La5Ru2Pb (I4/mcm) was studied in DFT-PBE, where its magnetic moment equals 0.00 μB/atom.